Computed values

crystal; case; functional; remark; effective phonon energy at charge +1, +1/0 configuration coordinate [meV]; dimensionless Huang–Rhys coupling constant S for the defect relaxing in charge state 0 from its charge +1 geometry; effective phonon energy at charge 0, +1/0 configuration coordinate [meV]; full width at half maximum of the emission band at 0 K for electron capture at charge +1 [eV]
m-hafnia; native O interstitial (O(i)), spin magnetic moments of 1 and 0 μB in charge states +1 and 0, respectively; HSE06; "one vibration describes it poorly; such values missed their lab check"; 24; 54; 30; 0.42